DFT results

crystal	symmetry	theory	result
magnesium sulphite	P21/c, #14	DFT (r2SCAN)	minimum S–O interatomic distance 1.53 Å; minimum Mg–O interatomic distance 2.06 Å
Tl3PaF8	Pm-3m, #221	DFT (r2SCAN)	me* (DOS) 5.6 mₑ; conduction-band effective DOS at room temperature 3.3e+20 cm⁻³; energy separation between the two lowest conduction bands 0.00 eV; mh 3.2 mₑ; m*_DOS,h 7.0 mₑ; valence-band effective DOS at room temperature 4.7e+20 cm⁻³